{"formula": "As2Se3", "sg": "C2/m", "case": "Cu substituting for As (6-fold site), 1 in 12", "xc": "r²SCAN+rVV10", "unit-cell edge length a [Å]": 13.51, "length of lattice vector b [Å]": 3.711, "c-axis length [Å]": 9.455, "average bond length at the dopant site (6 nearest neighbors) [Å]": 2.581, "volume change per atom [%]": -2.450}
{"formula": "KNbO3", "sg": "Amm2", "case": "Cd substituting for K, 1 in 6", "xc": "DFT-PBEsol", "calculated widest DOS gap near the Fermi level EF [eV]": 1.805, "calculated energy separation between the highest filled and lowest empty states [eV]": 0.000}